First-principles data

Compound, Space group, Functional, Theoretical fundamental gap from G0W0 without electron–hole interaction [eV]
MgI₂, Fd3̄m, "G₀W₀@r2SCAN, before the exciton", 5.46
K₂ZrWN₄, I4̄, "G₀W₀@r2SCAN, before the exciton", 3.69
Cs2O2, Immm, "G₀W₀@r2SCAN, before the exciton", 3.93
Cs2NaBr3, Immm, "G₀W₀@r2SCAN, before the exciton", 6.73
Mg₂IrH₅, Cmcm, "G₀W₀@r2SCAN, before the exciton", 1.58
LiBO₂, P4₁2₁2, "G₀W₀@r2SCAN, before the exciton", 11.20
BaSi₂O₅, Pmn2₁, "G₀W₀@r2SCAN, before the exciton", 7.94
LiSiBO4, I-4, "G₀W₀@r2SCAN, before the exciton", 10.28
SrSiF6, R-3m, "G₀W₀@r2SCAN, before the exciton", 12.81
KCdCl₃, R3̄, "G₀W₀@r2SCAN, before the exciton", 6.65
protoenstatite (MgSiO₃), -, "G₀W₀@r2SCAN, before the exciton", 8.30
NaPF₆, R3̄, "G₀W₀@r2SCAN, before the exciton", 13.65